Compound	Symmetry	System	Functional	Remark	Result
AgBiCrMoO8	I-4, No. 82	under biaxial strain of -1% in the (110) plane	CHGNet 0.3.0 (machine-learned potential)	-	total energy per atom referenced to zero strain 0.775 meV/atom; average in-plane stress (σxx + σyy)/2 (tensile > 0) -0.855 GPa
SiO2	P1, No. 1	under biaxial strain of -2.4% in the (001) plane	PBEsol	-	total energy per atom referenced to zero strain 5.362 meV/atom; average in-plane stress (σxx + σyy)/2 (tensile > 0) -1.741 GPa
Mn2PAs	Pmc21	-1.5% biaxial strain in the (001) plane	SevenNet-0 (machine-learned potential)	-	total energy per atom referenced to zero strain 2.822 meV/atom; average in-plane stress (σxx + σyy)/2 (tensile > 0) -2.329 GPa
ordered Mg0.5Zn0.5O	P-4m2, No. 115	under biaxial strain of -1% in the (001) plane	r²SCAN	-	total energy per atom referenced to zero strain 0.815 meV/atom; average in-plane stress (σxx + σyy)/2 (tensile > 0) -1.045 GPa
Mg2AsI	P3m1	-2.25% biaxial strain in the (10-10) plane	PET-OMat-S (machine-learned potential)	-	total energy per atom referenced to zero strain 7.871 meV/atom; average in-plane stress (σxx + σyy)/2 (tensile > 0) -2.137 GPa
NiAuSn8	C222, No. 21	-2.25% [010] uniaxial strain, lateral dimensions fixed	PBEsol	doubtful	total energy per atom referenced to zero strain 4.423 meV/atom
HfWO5	Pm, No. 6	under biaxial strain of -0.75% in the (100) plane	SevenNet-0 (machine-learned potential)	-	total energy per atom referenced to zero strain 0.786 meV/atom; average in-plane stress (σxx + σyy)/2 (tensile > 0) -1.240 GPa
Na3ClI2	P-3m1, No. 164	under biaxial strain of +3% in the (0001) plane	LDA	-	total energy per atom referenced to zero strain 5.110 meV/atom; average in-plane stress (σxx + σyy)/2 (tensile > 0) 0.974 GPa
Au2CuInSn	P3m1	-4.5% biaxial strain in the (11-20) plane, other dimensions held	CHGNet 0.3.0 (machine-learned potential)	-	total energy per atom referenced to zero strain 33.00 meV/atom; average in-plane stress (σxx + σyy)/2 (tensile > 0) -7.315 GPa
Ta2WPtSi4	Pm, No. 6	-0.75% uniaxial strain parallel to [010]	PET-OMAD-S (machine-learned potential)	-	total energy per atom referenced to zero strain 0.319 meV/atom; σ_uniaxial (tensile > 0) -1.001 GPa
Cs2ZnSeSO6	R-3m	+1% biaxial strain in the (0001) plane, other dimensions held	PBEsol	-	total energy per atom referenced to zero strain 1.317 meV/atom; average in-plane stress (σxx + σyy)/2 (tensile > 0) 1.547 GPa
ordered Mg0.2Zn0.8O	I-4, No. 82	under biaxial strain of +1% in the (001) plane	rigid-ion Morse (force field)	-	total energy per atom referenced to zero strain 0.521 meV/atom; average in-plane stress (σxx + σyy)/2 (tensile > 0) 0.689 GPa
KH2PO3S	Cm, No. 8	(010) biaxial strain, ε∥ = +1%, ε⊥ = 0	PBEsol	-	total energy per atom referenced to zero strain 0.103 meV/atom; average in-plane stress (σxx + σyy)/2 (tensile > 0) 0.481 GPa
CdBrI	-	atomically thin sheet, both in-plane lattice constants changed by -0.8%	PBEsol	-	total energy per atom referenced to zero strain 1.009 meV/atom; average in-plane stress σ2D (+ tensile, − compressive) -0.310 N/m
MnZn4	Im-3m, No. 229	+2% uniaxial strain parallel to [001]	PET-OMat-S (machine-learned potential)	not the ground state	total energy per atom referenced to zero strain 0.608 meV/atom; σ_uniaxial (tensile > 0) 0.501 GPa
SnSb2S2Te2	-	atomically thin sheet, both in-plane lattice constants changed by +2%	PBE	-	total energy per atom referenced to zero strain 5.034 meV/atom; average in-plane stress σ2D (+ tensile, − compressive) 1.895 N/m; hole effective mass mh* harmonically averaged over directions 0.300 m_e
ordered Ge0.125Si0.875C	R3m, No. 160	-3% [0001] uniaxial strain, lateral dimensions fixed	PET-OMat-S+D3(BJ) (machine-learned potential)	-	total energy per atom referenced to zero strain 16.62 meV/atom; σ_uniaxial (tensile > 0) -17.07 GPa
AlSb	F-43m	+2.4% biaxial strain in the (111) plane, other dimensions held	PET-OMAD-S (machine-learned potential)	-	total energy per atom referenced to zero strain 12.92 meV/atom; average in-plane stress (σxx + σyy)/2 (tensile > 0) 2.834 GPa
Hf2TiNbN4	Pmn21, No. 31	under biaxial strain of +1% in the (001) plane	PET-OMAD-S (machine-learned potential)	-	total energy per atom referenced to zero strain 3.431 meV/atom; average in-plane stress (σxx + σyy)/2 (tensile > 0) 5.084 GPa
Ti3Co3Ge2Si	P-6	+4.5% shear strain between [11-20] and [1-100]	PET-OMat-S (machine-learned potential)	-	total energy per atom referenced to zero strain 6.572 meV/atom; shearing stress 3.461 GPa
AgF	Pm-3m	+2% biaxial strain in the (001) plane	SCAN	-	total energy per atom referenced to zero strain 3.185 meV/atom; average in-plane stress (σxx + σyy)/2 (tensile > 0) 2.544 GPa
Cu6SnMoS8	Pm	+1% biaxial strain in the (001) plane, other dimensions held	PBEsol	-	total energy per atom referenced to zero strain 1.942 meV/atom; average in-plane stress (σxx + σyy)/2 (tensile > 0) 1.876 GPa
Ti4NbN5	C2/m, No. 12	+2% uniaxial strain parallel to [100]	GFN1-xTB (tight binding)	-	total energy per atom referenced to zero strain 3.116 meV/atom; σ_uniaxial (tensile > 0) 5.711 GPa
ordered Hf0.5Zr0.5O2	P21/c, No. 14	(001) biaxial strain, ε∥ = +3%, ε⊥ = 0	CHGNet 0.3.0 (machine-learned potential)	-	total energy per atom referenced to zero strain 31.98 meV/atom; average in-plane stress (σxx + σyy)/2 (tensile > 0) 12.42 GPa
ScAlO3	R3c, No. 161	-2.4% uniaxial strain parallel to [0001]	SevenNet-l3i5+D3(BJ) (machine-learned potential)	-	total energy per atom referenced to zero strain 3.644 meV/atom; σ_uniaxial (tensile > 0) -4.856 GPa
Pb2TiSnO6	Pmm2	+0.5% biaxial strain in the (001) plane	SevenNet-0 (machine-learned potential)	-	total energy per atom referenced to zero strain 0.368 meV/atom; average in-plane stress (σxx + σyy)/2 (tensile > 0) 0.878 GPa
MoGeSi	I4mm, No. 107	under biaxial strain of +2.4% in the (001) plane	PET-OMat-S (machine-learned potential)	-	total energy per atom referenced to zero strain 20.31 meV/atom; average in-plane stress (σxx + σyy)/2 (tensile > 0) 9.092 GPa
GaSe	-	atomically thin sheet, uniaxial ε = +1.5% along the shortest lattice translation	LDA	-	total energy per atom referenced to zero strain 1.359 meV/atom; uniaxial stress (tension positive) 1.065 N/m
NiFe	R-3m	+1% uniaxial strain along [0001]	EAM (force field)	-	total energy per atom referenced to zero strain 0.907 meV/atom; σ_uniaxial (tensile > 0) 2.553 GPa
K2BaMgP2O8	P-3m1, No. 164	under biaxial strain of -1% in the (0001) plane	PBEsol	-	total energy per atom referenced to zero strain 2.118 meV/atom; average in-plane stress (σxx + σyy)/2 (tensile > 0) -2.252 GPa
B2 PdAl	-	under biaxial strain of +1% in the (110) plane	MEAM (force field)	-	total energy per atom referenced to zero strain 1.777 meV/atom; average in-plane stress (σxx + σyy)/2 (tensile > 0) 2.104 GPa
PtPd3Ni2Si3	Amm2, No. 38	+3% uniaxial strain parallel to [100]	PET-OMat-S (machine-learned potential)	-	total energy per atom referenced to zero strain 2.916 meV/atom; σ_uniaxial (tensile > 0) 2.691 GPa